adsorbate-free buckled-dimer Si(100)-p(2×2) surface, one impact of a neutral 50 eV Ne atom, incident along the normal, aimed at a point 0.1 Å from the highest Si atom, on a line that passes 0.10 Å from Si at the top and 1.82 Å from Si 1.4 Å below the top, slab at 0 K, depths below the host's highest atom, negative above it / r²SCAN molecular dynamics (remark: the pseudopotentials make the closest collision's repulsion too low; the slab is thin for this impact; one trajectory, not a mean) / depth of the projectile (at 31.1 fs): -1.16 Å / depth of the projectile (at 45.6 fs): -1.67 Å
α-cristobalite SiO2(101) with 4.9 single silanols per nm², one impact of a neutral 50 eV Ar atom, incident along the normal, on a line that passes 0.60 Å from H 0.1 Å above the top and 1.31 Å from O 0.3 Å below the top, slab at 0 K, depths below the host's highest atom, negative above it / r²SCAN molecular dynamics (remark: the slab is thin for this impact; one trajectory, not a mean) / depth of the projectile (at 0.8 fs): -2.99 Å / depth of the projectile (at 5 fs): -2.34 Å / depth of the projectile (at 9.2 fs): -1.69 Å / depth of the projectile (at 13.4 fs): -1.06 Å / depth of the projectile (at 18.4 fs): -0.38 Å / depth of the projectile (at 23.6 fs): 0.27 Å
rearranged form of amorphous Al2O3 with F, one impact of a neutral 35 eV Ar atom, incident along the normal, on a line that passes 1.32 Å from F 0.7 Å above the top and 1.45 Å from Al 0.5 Å below the top, slab at 0 K, depths below the host's highest atom, negative above it / r²SCAN molecular dynamics (remark: one trajectory, not a mean; a learned potential made the glass) / depth of the projectile (at 1 fs): -3.64 Å / depth of the projectile (at 6 fs): -2.99 Å / depth of the projectile (at 11 fs): -2.34 Å / depth of the projectile (at 16.1 fs): -1.71 Å / depth of the projectile (at 21.4 fs): -1.11 Å / depth of the projectile (at 27.1 fs): -0.52 Å
fluorinated m-HfO2(-111) (18.3 F/nm²), one impact of a neutral 50 eV Ar atom, incident along the normal, on a line that passes 1.88 Å from F 1.8 Å above the top and 1.18 Å from F 1.2 Å above the top, slab at 0 K, depths below the host's highest atom, negative above it / r²SCAN molecular dynamics (remark: one trajectory, not a mean) / depth of the projectile (at 0.8 fs): -4.40 Å / depth of the projectile (at 5 fs): -3.75 Å / depth of the projectile (at 9.2 fs): -3.10 Å / depth of the projectile (at 13.5 fs): -2.45 Å / depth of the projectile (at 18.3 fs): -1.81 Å / depth of the projectile (at 23.7 fs): -1.19 Å
unsupported ML h-BN, one impact of a neutral 15 eV Ar atom, incident along the normal, aimed at a point 0.1 Å from the highest B atom, on a line that passes 0.10 Å from B at the top and 1.38 Å from N at the top, slab at 0 K, depths below the host's highest atom, negative above it / r²SCAN molecular dynamics (remark: one trajectory, not a mean) / depth of the projectile (at 91.5 fs): -1.99 Å / depth of the projectile (at 121.1 fs): -2.61 Å
adsorbate-free TiN(100), one impact of a neutral 25 eV H atom, incident along the normal, aimed at a point 0.1 Å from the highest Ti atom, on a line that passes 0.10 Å from Ti 0.2 Å below the top and 0.10 Å from N 2.2 Å below the top, slab at 0 K, depths below the host's highest atom, negative above it / r²SCAN molecular dynamics (remark: the pseudopotentials make the closest collision's repulsion too high; one trajectory, not a mean; leaves out the loss to the electrons, which may be larger) / depth of the projectile (at 0.1 fs): -2.66 Å / depth of the projectile (at 1 fs): -2.03 Å / depth of the projectile (at 1.9 fs): -1.40 Å / depth of the projectile (at 2.8 fs): -0.78 Å / depth of the projectile (at 3.5 fs): -0.53 Å / depth of the projectile (at 4.5 fs): -0.92 Å
reconstructed β-Si3N4(0001) surface, free of adsorbates, one impact of a neutral 15 eV Ar atom, incident along the normal, aimed at a point 0.1 Å from the highest Si atom, on a line that passes 0.10 Å from Si 0.6 Å below the top and 1.66 Å from N at the top, slab at 0 K, depths below the host's highest atom, negative above it / r²SCAN molecular dynamics (remark: one trajectory, not a mean) / depth of the projectile (at 68 fs): -1.40 Å / depth of the projectile (at 87.8 fs): -2.03 Å / depth of the projectile (at 106.7 fs): -2.64 Å / depth of the projectile (at 125.1 fs): -3.23 Å
adsorbate-free MgO(100), one impact of a neutral 50 eV Ar atom, incident along the normal, on a line that passes 0.62 Å from O at the top and 1.48 Å from Mg at the top, slab at 0 K, depths below the host's highest atom, negative above it / r²SCAN molecular dynamics (remark: one trajectory, not a mean) / depth of the projectile (at 24.6 fs): -0.49 Å / depth of the projectile (at 33.9 fs): 0.15 Å / depth of the projectile (at 88.4 fs): 0.87 Å / depth of the projectile (at 148.2 fs): -0.72 Å / depth of the projectile (at 192.1 fs): -1.97 Å / depth of the projectile (at 264.1 fs): -3.88 Å
single layer of WSe2, one impact of a neutral 15 eV Ar atom, incident along the normal, aimed at a point 0.1 Å from the highest atom, which is Se, on a line that passes 0.10 Å from Se at the top and 1.81 Å from W 1.7 Å below the top, slab at 0 K, depths below the host's highest atom, negative above it / r²SCAN molecular dynamics (remark: one trajectory, not a mean) / depth of the projectile (at 68.4 fs): -2.41 Å / depth of the projectile (at 86.9 fs): -3.04 Å / depth of the projectile (at 105.4 fs): -3.67 Å
free sheet of graphene, one impact of a neutral 50 eV Ar atom, incident along the normal, on a line that passes 1.10 Å from C at the top and 1.11 Å from C at the top, slab at 0 K, depths below the host's highest atom, negative above it / r²SCAN molecular dynamics (remark: one trajectory, not a mean) / depth of the projectile (at 30.8 fs): 0.00 Å / depth of the projectile (at 50.4 fs): 0.50 Å / depth of the projectile (at 131.9 fs): 0.48 Å / depth of the projectile (at 224 fs): -0.87 Å / depth of the projectile (at 310.5 fs): -2.25 Å / depth of the projectile (at 355.4 fs): -3.25 Å
bare Mo(110), one impact of a neutral 35 eV Ar atom, incident along the normal, aimed at a point 0.1 Å from the highest Mo atom, on a line that passes 0.10 Å from Mo at the top and 1.47 Å from Mo 2.1 Å below the top, slab at 0 K, depths below the host's highest atom, negative above it / r²SCAN molecular dynamics (remark: one trajectory, not a mean) / depth of the projectile (at 34.5 fs): -1.62 Å / depth of the projectile (at 44.6 fs): -2.23 Å / depth of the projectile (at 54.7 fs): -2.87 Å / depth of the projectile (at 64.8 fs): -3.50 Å
Cl-dosed clean W(110), 7.1 Cl atoms/nm², one impact of a neutral 25 eV Ar atom, incident along the normal, aimed at a point 0.1 Å from the highest atom, which is Cl, on a line that passes 0.08 Å from Cl 1.9 Å above the top and 1.30 Å from W 0.1 Å below the top, slab at 0 K, depths below the host's highest atom, negative above it / r²SCAN molecular dynamics (remark: one trajectory, not a mean) / depth of the projectile (at 78.7 fs): -3.31 Å / depth of the projectile (at 104.5 fs): -3.82 Å / depth of the projectile (at 125.9 fs): -4.30 Å / depth of the projectile (at 148.3 fs): -4.81 Å / depth of the projectile (at 170.6 fs): -5.31 Å / depth of the projectile (at 192.9 fs): -5.81 Å